| compound | system | functional | remark | result |
|---|---|---|---|---|
| AlMe2Cl adsorbed on hydroxylated wurtzite ZnO(10-10), with 3.0 terminal OH, 3.0 bridging OH and 3.0 H2O per nm² | coverage 0.75 per nm², intact | RPBE-D3//r²SCAN+rVV10 | not checked against measurements; counts from the monomer, though the vapour can be largely dimers; a bond of the surface opens | adsorption energy (negative if bound) -1.78 eV |
| amorphous In-Ga-Zn oxide (In:Ga:Zn = 2:3:1) | O atom (bonded to 1 In and 2 Ga; 2.84 Å from the defect) at an O vacancy holding one H (charge +1; as H on metal; the missing O was bonded to 2 In, 1 Ga and 1 Zn; nearest metals Ga at 1.8 Å, In at 2.1 Å, Zn at 2.5 Å, In at 2.5 Å and In at 3.6 Å) | r²SCAN | not checked against measurements; a learned potential made the glass; without the cell's charged background, about 0.2 eV higher per unit of positive charge; with the core hole its sign may differ | initial-state O 1s binding-energy shift (relative to its element's mean in the defect-free film) 0.70 eV; initial-state O 1s binding-energy shift (relative to the same atom without the defect) 0.16 eV |
| pre-reaction complex of the gas-phase ligand exchange InCl<sub>3</sub> + AlH(CH<sub>3</sub>)<sub>2</sub> → InHCl<sub>2</sub> + Al(CH<sub>3</sub>)<sub>2</sub>Cl | singlet | ωB97X-D3(BJ) | - | In-Cl distance (bond that the reaction breaks) 2.49 Å; In-Cl Mayer bond order (bond that the reaction breaks) 0.47; Al-H distance (bond that the reaction breaks) 1.58 Å; Al-H Mayer bond order (bond that the reaction breaks) 0.97; In-H distance (bond that the reaction forms) 3.69 Å; In-H Mayer bond order (bond that the reaction forms) 0.00 |
| reaction AlH2(Cp)* → AlH2* + (Cp)* on Al-terminated γ-TiAl(110) | - | RPBE//rev-vdW-DF2 | this method puts whole depositions too far uphill; a bond is so stretched that an adsorbate may be little more than its pieces | reaction energy (each species adsorbed separately) 0.41 eV |